First-principles data

compound	case	functional	remark	Ga 2p3/2 BE (vs. E_vac of the adsorbate-free surface, one-point calibration to experiment) [eV]
bare GaN(10-10)	surface Ga atom (bonded to 3 N, and to C of the adsorbate; 0.1 Å above the adsorbate-free surface's top heavy atom; one of 2 alike) beside reacted AlMe3 (split into CH3Al (on Ga and N) and 2 × CH3 (on Ga)), coverage 1.01 per nm²	r2SCAN ΔSCF on r2SCAN+rVV10 geometries	its lab check passed, but had no case like this; its calibration, in a metal, may not carry over; other products may be lower	1121.59
hydroxylated (010) surface of β-Ga₂O₃ with OH densities of 5.8 nm⁻² (terminal) and 5.8 nm⁻² (bridging)	Ga atom (in CH2Ga; bonded to C, and to 3 O of the surface) of the adsorbed product of the step O-GaMe2* → O-Ga(CH2)* + CH4 (earlier: GaMe3 binds at O-H and loses Me as CH4), coverage 0.73 per nm²	HSE06 ΔSCF on r2SCAN+rVV10 geometries	its lab check passed, but had no case like this; its calibration, in a metal, may not carry over; the product may have lower forms	1122.99